## fully strained Si0.75Ge0.25 on Si(001), Si atom (bonded to 3 Si at 2.35 to 2.50 Å; 2.0 Å from the defect's centre; 7.6 Å into the Si0.75Ge0.25 from the other interface) at a Si vacancy (charge -1; spin moment 1 μB; 7.6 Å into the Si0.75Ge0.25 from the interface) in a stack
HSE06 ΔSCF results
remark: atoms' shifts narrowly missed their lab check; one small model of the interface; the mean of any spin-split line; includes a move of the unpaired electrons, which photoemission may not show; the frozen core made Si's shifts 12% too large in test molecules
shift in the silicon 2p core-electron binding energy from its mean inside the pristine Si0.75Ge0.25: -0.30 eV

## SiO2/Si0.75Ge0.25(001) system with the in-plane lattice parameter fixed to that of Si, Si atom (bonded to 3 Si at 2.35 to 2.43 Å; 2.0 Å from the defect's centre; 6.6 Å into the Si0.75Ge0.25 from the interface) at a Ge vacancy (charge -1; spin moment 1 μB; 7.7 Å into the Si0.75Ge0.25 from the interface) in a stack
PBEsol ΔSCF on HSE06 geometries results
remark: atoms' shifts narrowly missed their lab check; one small model of the interface; the alloy is an ordered stand-in; the mean of any spin-split line; the frozen core made Si's shifts 12% too large in test molecules
shift in the silicon 2p core-electron binding energy from its mean inside the pristine Si0.75Ge0.25: -0.56 eV

## amorphous SiO2/amorphous InGaZnO4 heterostructure, Si atom (bonded to 3 O at 1.58 to 1.69 Å and 1 Si at 2.39 Å; 1.4 Å from the defect's centre; 2.0 Å into the amorphous SiO2 from the interface) at an O vacancy (charge 0; 3.2 Å into the amorphous SiO2 from the interface) in a stack
r2SCAN ΔSCF on HSE06 geometries results
remark: atoms' shifts narrowly missed their lab check; one small model of the interface; the frozen core made Si's shifts 12% too large in test molecules
Si 2p core-electron binding energy shift (ΔCEBE), zeroed at the interior average of the amorphous SiO2 film without the defect: -1.50 eV

## 4H-SiC (P63mc), interstitial Ag, 4H polytype, charge +1, atom: Si with 4 C at 1.80 to 2.07 Å and 1 Ag at 2.26 Å, 2.3 Å from the defect
PBEsol ΔSCF on r2SCAN geometries results
remark: such values missed their lab check; the frozen core may make Si's shifts 10 to 20% too large
Si 2p binding energy shift with respect to the corresponding site in the pristine bulk: 0.74 eV
Si 2p BE shift referenced to the mean over Si sites in the pristine host: 0.76 eV

## diamond-cubic Ge, pair made of a Li interstitial defect and substitutional Si (Li_{i}–Si_{Ge}), at the measured lattice, charge +1, atom: Si with 4 Ge at 2.41 to 2.45 Å and 1 Li at 2.86 Å, part of the defect
HSE06 ΔSCF on r2SCAN geometries results
remark: such values missed their lab check; one k-point can split like atoms by about 0.3 eV; the frozen core may make Si's shifts 10 to 20% too large
Si 2p XPS chemical shift vs. Si on the Ge site (q = 0): 0.30 eV

## SiO2 over Si3N4, Si atom (bonded to 3 O at 1.65 to 1.67 Å and 1 Si at 2.38 Å; 1.4 Å from the defect's centre; 1.6 Å into the amorphous SiO2 from the interface) at an O vacancy (charge 0; 0.4 Å into the amorphous SiO2 from the interface) in a stack
PBEsol ΔSCF on HSE06 geometries results
remark: atoms' shifts narrowly missed their lab check; one small model of the interface; the frozen core made Si's shifts 12% too large in test molecules; includes this model's interface dipole
Si 2p core-electron binding energy shift (ΔCEBE), zeroed at the interior average of the amorphous Si3N4 film without the defect: 1.05 eV
initial-state Si 2p CLS vs. the mean line of the defect-free a-Si3N4 interior: 0.67 eV
final-state relaxation component of the silicon 2p photoemission shift from the average line inside the amorphous Si3N4 before the defect is introduced: 0.38 eV

## SiO2 on (111) silicon, Si atom (bonded to 1 F at 1.61 Å, 2 O at 1.63 Å and 1 Si at 2.32 Å; bonded to the added F; 1.3 Å into the amorphous SiO2 from the interface) at a Si dangling bond (backed by two O and one Si) with added F (charge 0; 1.6 Å into the amorphous SiO2 from the interface) in a stack
PBEsol ΔSCF on HSE06 geometries results
remark: atoms' shifts narrowly missed their lab check; one small model of the interface; the frozen core made Si's shifts 12% too large in test molecules; includes this model's interface dipole
ΔBE(Si 2p) vs. the interior mean of defect-free Si: 2.81 eV
initial-state (IS) core-level shift ΔE_IS of Si 2p, with the mean binding energy inside the defect-free silicon taken as zero: 1.46 eV
final-state component of the Si 2p CLS (vs. defect-free Si interior average): 1.35 eV

## SiO2/4H-SiC(11-20) interface, Si atom (bonded to 3 O at 1.62 to 1.65 Å and 1 Si at 2.49 Å; 1.3 Å from the defect's centre; 3.8 Å into the amorphous SiO2 from the interface) at an O vacancy (charge 0; 3.9 Å into the amorphous SiO2 from the interface) in a stack
PBEsol ΔSCF on HSE06 geometries results
remark: atoms' shifts narrowly missed their lab check; one small model of the interface; the frozen core made Si's shifts 12% too large in test molecules
Si 2p core-level shift (CLS) referenced to the same atom in the defect-free cell: -0.53 eV
initial-state component of the Si 2p CLS vs. the same atom in the defect-free cell: -0.06 eV
final-state relaxation contribution to the Si 2p BE shift vs. the same atom with no defect: -0.47 eV

## Si4O5N2 on (001) silicon, Si atom (bonded to 1 S at 2.13 Å and 3 Si at 2.31 to 2.34 Å; bonded to the added S; 1.3 Å into the Si from the interface) at a Si dangling bond (backed by three Si, a model of the Pb1 centre) with added SH (charge 0; 0.4 Å into the Si from the interface) in a stack
HSE06 ΔSCF results
remark: atoms' shifts narrowly missed their lab check; one small model of the interface; the frozen core made Si's shifts 12% too large in test molecules
Si 2p core-level shift (CLS) referenced to the same atom in the defect-free cell: 0.31 eV

## diamond cubic Si (Fd-3m, No. 227), pair made of a Na interstitial defect and substitutional Pt (Na_{i}–Pt_{Si}), charge +1, atom: Si with 3 Si at 2.30 to 2.51 Å, 1 Pt at 2.39 Å and 1 Na at 2.58 Å, 2.4 Å from the defect
PBEsol ΔSCF on r2SCAN geometries results
remark: such values missed their lab check; the ground state's spin is unsure; one k-point can split like atoms by about 0.3 eV; the frozen core may make Si's shifts 10 to 20% too large; less sure, as charge may have moved towards the hole
ΔE_B(Si 2p) relative to the perfect crystal: 0.37 eV

## HfO2/SiO2 on Si(001), Si atom (bonded to 1 H at 1.49 Å, 2 O at 1.63 Å and 1 Si at 2.44 Å; bonded to the added H; 0.5 Å into the amorphous SiO2 from the Si/SiO2 interface at the channel's upper face) at interstitial H (charge 0; spin moment 1 μB; 1.4 Å into the amorphous SiO2 from the Si/SiO2 interface at the channel's upper face) in a stack
PBEsol ΔSCF on HSE06 geometries results
remark: atoms' shifts narrowly missed their lab check; one small model of the interface; the mean of any spin-split line; the frozen core made Si's shifts 12% too large in test molecules
Si 2p core-level shift (CLS) referenced to the same atom in the defect-free cell: 0.06 eV

## monoclinic HfO2(001)/amorphous SiO2 stack, Si atom (bonded to 4 O at 1.58 to 1.73 Å; 2.6 Å from the defect's centre; 0.7 Å into the amorphous SiO2 from the interface) at an O vacancy (charge +2; 1.9 Å into the amorphous SiO2 from the interface) in a stack
r2SCAN ΔSCF on HSE06 geometries results
remark: atoms' shifts narrowly missed their lab check; one small model of the interface; includes a wider rearrangement of the stack; the frozen core made Si's shifts 12% too large in test molecules; not converged with the cell's size
Si 2p core-electron binding energy shift (ΔCEBE), zeroed at the interior average of the amorphous SiO2 film without the defect: -0.18 eV

## HfO2 on (001) silicon, Si atom (bonded to 1 F at 1.61 Å and 3 Si at 2.34 to 2.40 Å; bonded to the added F; 0.7 Å into the Si from the interface) at a Si dangling bond (backed by three Si) with added F (charge 0; 0.1 Å into the amorphous HfO2 from the interface) in a stack
PBEsol ΔSCF on HSE06 geometries results
remark: atoms' shifts narrowly missed their lab check; one small model of the interface; the frozen core made Si's shifts 12% too large in test molecules
ΔBE(Si 2p) vs. the interior mean of defect-free Si: 0.95 eV
initial-state (IS) core-level shift ΔE_IS of Si 2p, with the mean binding energy inside the defect-free silicon taken as zero: 0.70 eV
final-state component of the Si 2p CLS (vs. defect-free Si interior average): 0.25 eV

## ZrO2/SiO2 on a (001)-oriented silicon substrate, Si atom (bonded to 1 O at 1.65 Å and 3 Si at 2.38 to 2.49 Å; 1.3 Å from the defect's centre; 0.4 Å into the Si from the Si/SiO2 interface at the channel's upper face) at an O vacancy (charge 0; 0.1 Å into the amorphous SiO2 from the Si/SiO2 interface at the channel's upper face) in a stack
r2SCAN ΔSCF on HSE06 geometries results
remark: atoms' shifts narrowly missed their lab check; one small model of the interface; the frozen core made Si's shifts 12% too large in test molecules
ΔBE(Si 2p) vs. the interior mean of defect-free Si: 1.19 eV

## polar-oriented Al0.25Ga0.75N with Si3N4 overlayers, Si atom (bonded to 2 N at 1.81 to 1.84 Å and 2 Si at 2.25 to 2.31 Å; 1.1 Å from the defect's centre; 3.7 Å into the amorphous Si3N4 from the interface at the N face (000-1) of Al0.25Ga0.75N) at an N vacancy (charge 0; spin moment 1 μB; 3.7 Å into the amorphous Si3N4 from the interface at the N face (000-1) of Al0.25Ga0.75N) in a stack
HSE06 ΔSCF results
remark: atoms' shifts narrowly missed their lab check; one small model of the interface; the mean of any spin-split line; the carrier is trapped on other atoms nearby; the frozen core made Si's shifts 12% too large in test molecules
Si 2p core-electron binding energy shift (ΔCEBE), zeroed at the interior average of the amorphous Si3N4 film without the defect: -1.05 eV

## Si3N4 on (001) silicon, Si atom (bonded to 1 N at 1.82 Å and 2 Si at 2.36 to 2.45 Å; 3.2 Å from the defect's centre; 1.0 Å into the Si from the interface) at an N vacancy with added H (charge 0; 0.3 Å into the amorphous Si3N4 from the interface) in a stack
PBEsol ΔSCF on HSE06 geometries results
remark: atoms' shifts narrowly missed their lab check; one small model of the interface; atoms move off their sites; the frozen core made Si's shifts 12% too large in test molecules
Si 2p core-level shift (CLS) referenced to the same atom in the defect-free cell: -0.72 eV
initial-state component of the Si 2p CLS vs. the same atom in the defect-free cell: -0.28 eV
final-state relaxation contribution to the Si 2p BE shift vs. the same atom with no defect: -0.44 eV